Compound & Symmetry & Case & Method & ⟨ε$_∞$⟩ & n$_∞$ (orientational average) \\
\hline
TaNb3N4O4 & P1 & - & EV93 & 9.662 & 3.108 \\
BaCu$_2$S$_2$ & I4$_1$/amd & (001) in-plane biaxial strain of -1% & GGA-PBEsol & 6.327 & 2.515 \\